First-principles data

Crystal	Space group	System	Functional	Remark	Result	measured
reactant complex of the gas-phase insertion Al(CH3CH(CH3)O)(CH3)2 + SiCl2 → Al(CH3CH(CH3)O)(SiCl2CH3)(CH3)	-	singlet state	ωB97X-D3(BJ)	-	Al-C distance (bond that the reaction breaks) 2.32 Å; Al-C Mayer bond order (bond that the reaction breaks) 0.34; Al-Si distance (bond that the reaction forms) 3.00 Å; Al-Si Mayer bond order (bond that the reaction forms) 0.09; Si-C distance (bond that the reaction forms) 1.99 Å; Si-C Mayer bond order (bond that the reaction forms) 0.90	-
copper–bismuth neutral-atom pair in isolation	-	zero of energy at infinitely separated atoms, lowest electronic state obtained	scalar-relativistic ωB97M-V	not checked against measurements	interaction energy (0.35 Å apart) 8423.8 eV; interaction energy (0.4 Å apart) 5793.8 eV; interaction energy (0.45 Å apart) 4105.5 eV; interaction energy (0.5 Å apart) 2947.4 eV; interaction energy (0.6 Å apart) 1555.9 eV; interaction energy (0.7 Å apart) 873.5 eV	-
adsorbate-free Cu(111)	-	reaction SiMe3* → SiMe2* + Me* (further dissociation; following SiMe3(NMe2) → SiMe3* + NMe2*; the grafted Si is bonded to three Cu of the surface), surface supercell of 0.88 nm²	r2SCAN+rVV10	not checked against measurements	reaction energy 0.73 eV	-
SiBrN(CH3)2* → N(CH3)2* + SiBr* on Si-terminated C54-TiSi2(111)	-	-	harmonic transition-state theory on RPBE//rev-vdW-DF2	-	log10 of the forward rate constant in s⁻¹ (200 °C) 6.6; log10 of the forward rate constant in s⁻¹ (300 °C) 7.6; log10 of the forward rate constant in s⁻¹ (400 °C) 8.4	-
imidazole adsorbed on α-cristobalite SiO2(101) with 2.4 OSiMe3 and 2.4 OH per nm²	-	not dissociated, surface concentration 0.61E14 cm-2	r2SCAN+rVV10	one of several forms of this termination	net Bader charge on the adsorbate 0.06 e; vacuum level shift on adsorption -0.30 eV	-
monoclinic hafnium(IV) oxide	P21/c	F_O-N_O, charge -1, spin 1/2, on the O site with 4 Hf at a mean 2.20 Å and the O site with 3 Hf at a mean 2.08 Å, about C1 symmetry, nucleus: Hf with 7 O at 2.05 to 2.23 Å, 3.38 Å from the atom with the most spin	PBEsol on HSE06 geometries	hardly checked against measurements for such a metal; the orbital term is left out, and may be large; the isotropic part lacks core polarization	isotropic ¹⁷⁷Hf hyperfine coupling a 14.6 MHz; axial ¹⁷⁷Hf hyperfine coupling b (A∥ = a + 2b) -1.18 MHz	-
gas-phase reaction AlH3(NHMe2) → AlH3 + HNMe2	-	-	a collision-limit estimate on r2SCAN-D4//PBE0-D3(BJ)	not checked against measurements	log10 of an upper bound on the high-pressure rate constant in s⁻¹ (200 °C) 2.2; log10 of an upper bound on the high-pressure rate constant in s⁻¹ (300 °C) 4.8; log10 of an upper bound on the high-pressure rate constant in s⁻¹ (400 °C) 6.6	-
2H-tungsten(IV) selenide	-	Cl_Se, Δμi = 0 for all elements, relative to the elemental phases	r2SCAN+rVV10 with HSE06 band edges	not checked against measurements	formation energy with Fermi level in mid gap 0.69 eV; most stable charge with Fermi level in mid gap 1 e	-
substitutional F on the C site in the Ti3AlC(001)/m-HfO2(001)/Ti3AlC(001) metal–insulator–metal stack	-	at a depth of 2.1 Å into the electrode from interface 1, bonded to 6 Ti, 7.5×10¹³ cm⁻²	DFT-r2SCAN	one site in one model	length of the F atom's shortest bond, to Ti 2.05 Å; Bader charge of the F atom -0.91 e	-
GaP (gallium monophosphide)	-	W_i	DFT-r2SCAN	the spin is unsure; a lower state may be missing	unpaired electrons (charge +2) 2; unpaired electrons (charge +1) 1; unpaired electrons (charge 0) 0.0; local moment on the W atom (charge +2, in its PAW sphere) 1.27 μB; local moment on the W atom (charge +1, in its PAW sphere) 0.65 μB	-
homonuclear pair of neutral zirconium atoms in isolation	-	zero of energy at infinitely separated atoms, lowest electronic state obtained	scalar-relativistic CCSD(T)	not checked against measurements	interaction energy (1.6 Å apart) 9.645 eV; interaction energy (1.8 Å apart) 1.207 eV; interaction energy (2 Å apart) -1.892 eV; interaction energy (2.2 Å apart) -2.763 eV	-
CO-covered Ir(111)	-	A = 1.03 nm²	r2SCAN+rVV10//rev-vdW-DF2	-	mean adsorption energy per adsorbate (negative if bound) (1.0 per nm²) -2.43 eV; mean adsorption energy per adsorbate (negative if bound) (3.9 per nm²) -2.40 eV; mean adsorption energy per adsorbate (negative if bound) (5.8 per nm²) -2.34 eV; mean adsorption energy per adsorbate (negative if bound) (7.8 per nm²) -2.28 eV; mean adsorption energy per adsorbate (negative if bound) (9.7 per nm²) -2.18 eV; mean adsorption energy per adsorbate (negative if bound) (11.6 per nm²) -2.05 eV	-
gas-phase dissociative electron attachment e⁻ + SnMeI → SnI + CH3⁻	-	-	CCSD(T)//ωB97X-D3(BJ)	not checked against measurements	thermochemical threshold energy at 0 K 2.24 eV	-
amorphous oxide of In and Zn in the atomic ratio 5:1	-	In atom (bonded to 5 O; 3.08 Å from the defect) at interstitial H (charge -1; as H on metal; nearest metals In at 1.9 Å, In at 1.9 Å, Zn at 2.8 Å, Zn at 2.9 Å and In at 3.1 Å)	HSE06 on r2SCAN geometries	such values missed their lab check, which had only other elements; a learned potential made the glass; usually not the lowest form at this charge; includes a lasting rearrangement of the glass	quadrupole coupling C_Q of ¹¹⁵In 204 MHz	-
CHCHCHC adsorbate on Rh(211)	-	-	rev-vdW-DF2	this method missed its lab check	formation energy (against CH4(g) and H2(g)) 3.23 eV	-
B20 cobalt monosilicide	P213	Ge_Co	DFT-PBEsol	not checked against measurements	relaxation volume 8.4 Å³; slope of the formation energy with tensile biaxial strain in the (001) plane -154 meV/%; slope of the formation energy with tensile strain under uniaxial stress along [100] -55 meV/%	-
substitutional fluorine impurity (F_O) in amorphous In-Ga-Zn-O of composition In:Ga:Zn = 1:2:1	-	site-averaged value	HISS	a learned potential made the glass; not checked against measurements; the sites that gave a value needn't be typical	reaction energy of filling the O vacancy (negative if favourable) (from ½F2, charge 0 when empty and +1 when filled, Fermi level at the conduction band minimum) -4.36 eV; reaction energy of filling the O vacancy (negative if favourable) (from ½F2, charge +2 when empty and +1 when filled, Fermi level at the conduction band minimum) -5.35 eV	-
MoF adsorbate on a Mo/Si-terminated (110) slab of tetragonal MoSi2	-	-	rev-vdW-DF2	this method missed its lab check	formation energy (against Mo(s), HF(g) and H2(g)) 0.03 eV	-
an O vacancy with added 2 H near the interface of amorphous Al2O3 on amorphous InGaZnO4	-	0.6 Å into the amorphous Al2O3 from interface 1	DFT-r2SCAN	one site in one model; the passivant doesn't stay bonded at the defect; this method missed its lab check	O-H bond length (charge state +4) 0.981 Å; harmonic O-H stretch wavenumber (charge state +4) 3434 cm-1; anharmonic O-H stretch wavenumber (charge state +4) 3187 cm-1; harmonic O-D stretch wavenumber (charge state +4) 2500 cm-1; anharmonic O-D stretch wavenumber (charge state +4) 2369 cm-1	-
baddeleyite (zirconium(IV) oxide)	-	N_O-V_O, charge 0, spin 1/2, on the O site with 4 Zr at a mean 2.21 Å and the O site with 3 Zr at a mean 2.09 Å, about C1 symmetry, nucleus: Zr with 6 O at 2.08 to 2.28 Å and 1 N at 2.21 Å, 6.23 Å from the atom with the most spin	DD-PBE0 on HSE06 geometries	hardly checked against measurements for such a metal; much of the isotropic part may be the PAW potential's error; the isotropic part is numerically unsure by about 3 MHz; the orbital term is left out, and may be large; the isotropic part lacks core polarization	isotropic ⁹¹Zr hyperfine coupling a -10.4 MHz	-
gas-phase ion-pair formation e⁻ + LaCp → La⁺ + Cp⁻ + e⁻	-	-	ωB97M-V//ωB97X-D3(BJ)	not checked against measurements; a ground state's spin is unsure; spin-contaminated; an atom's spin-orbit lowering may be too small	thermochemical threshold energy at 0 K 7.80 eV	-
TiC	Fm-3m	Cu migration by the vacancy mechanism, on Ti's site, paired with a vacancy of Ti, rich limits set by the pure elements or spontaneous vacancies, ignoring other compounds	optB86b-vdW on r2SCAN geometries	the same calculation in r2SCAN missed its lab check; a lower path may be missing; diffusion in real samples may be far faster	activation energy of diffusion with equilibrium vacancies (Ti-rich) 7.30 eV; activation energy of diffusion with equilibrium vacancies (C-rich) 6.44 eV	-
h-boron nitride	-	Br_N	DD-RSH-CAM	-	transition level above valence band (+2/+1) 2.82 eV; transition level below conduction band (+2/+1) 3.91 eV; transition level above valence band (+1/0) 3.23 eV; transition level below conduction band (+1/0) 3.50 eV; transition level above valence band (0/-2) 5.67 eV; transition level below conduction band (0/-2) 1.06 eV	-
TaN	P-6m2	WC-type structure, in shear on (10-11) along [-12-10], other stresses relaxed	DFT-r2SCAN	-	true shear stress (at 1.4% shear strain) 3.33 GPa; true shear stress (at 3.5% shear strain) 8.40 GPa; true shear stress (at 7% shear strain) 16.7 GPa; true shear stress (at 10.5% shear strain) 23.8 GPa; true shear stress (at 14% shear strain) 29.1 GPa; true shear stress (at 17.5% shear strain) 31.6 GPa	-
Al (aluminium)	Fm-3m	(3 3 5) surface, off-cut from (111), not reconstructed	r2SCAN+rVV10 on rescaled PBEsol geometries	not checked against measurements	work function 4.26 eV	Al (fcc, Fm-3m): work function = 4.3 eV
gas-phase reaction Hf(CH3O)(MeCp)2(CH3) + cyclo[NHSiH2NHSiH2] → Hf(NHSiH2NHSiH2CH3)(CH3O)(MeCp)2	-	second reactant: a molecular model of a silazane ring of two Si; surface modeled: silicon nitride	r2SCAN-D4//ωB97X-D3(BJ)	not checked against measurements; a structure keeps a stray imaginary mode	reaction enthalpy at 298 K -142.5 kJ/mol	-
reaction MoH2Cp2* → MoH2(cyclo[CCHCHCHCH])(Cp)* + H* on Si-terminated Mo3Si(110)	-	-	harmonic transition-state theory on RPBE//rev-vdW-DF2	-	log10 of the backward rate constant in s⁻¹ (300 °C, per site at unit coverages) 2.4; log10 of the reaction probability per collision from the gas (300 °C) -8.3	-
corundum (aluminum(III) oxide)	-	Ge_Al-V_Al, charge +1, spin 3/2, about C3 symmetry, nucleus: Al with 6 O at 1.82 to 2.00 Å, 1.93 Å from the atom with the most spin, mean of 3 alike	DFT-HSE06	a state with opposed spins is lower; the ground state is unsure; the isotropic part lacks core polarization	isotropic ²⁷Al hyperfine coupling a -8.21 MHz; axial ²⁷Al hyperfine coupling b (A∥ = a + 2b) 0.47 MHz	-
added hydrogen atom in amorphous Ti37Al27C36	-	gas-phase H2 in equilibrium with the half-filled most stable site, ideal-gas approximation, mean over simulation cells	PBEsol on rescaled r2SCAN geometries	not checked against measurements; a learned potential made the glass	log10 of the gas pressure in bar (25 °C) -11.3; log10 of the gas pressure in bar (100 °C) -7.6; log10 of the gas pressure in bar (400 °C) -1.1	-
a shorted capacitor of tetragonal (P4mm) PbTiO3 (001) between SrO-ended SrRuO3(001) electrodes	-	17 cation planes thick, ending in TiO2, cubic perovskite SrRuO3 strained to fit the film, abrupt single-domain model, with Al in place of all the outermost cations at its top interface, polarized toward the top interface	LDA on r2SCAN+rVV10 geometries	not checked against measurements; carriers spilled into the film in r2SCAN+rVV10, so barriers and fields reflect a pinned band edge, not the interface	out-of-plane electric field in the film (negative if it opposes the polarization) -2.9 MV/cm	-
reaction Mo(N(CH3)2)2(NH3)* → Mo(N(CH3)2)2(NH2)* + H* on Mo/N-terminated β-Mo2N(001)	-	-	rev-vdW-DF2	this method puts whole depositions too far uphill	reaction energy (each species adsorbed separately) -0.21 eV	-
fluorinated anatase TiO2(101), with 5.2 terminal F and 5.2 bridging F per nm²	-	etch step *TiF2 + *O + HF(g) + H2O(g) → *TiF2-F + *O-H + H2O(g) (HF splitting its H-F bond over TiF2 and O, with H2O as the proton's relay), cell area 1.16 nm²	HSE06-D3(BJ)//r2SCAN+rVV10	not checked against measurements; a higher saddle may lie on the way; the product is barely a minimum; the saddle covers only a later part of the step; the saddle covers only part of the step	reverse barrier (from the adsorbed products) 0.02 eV	-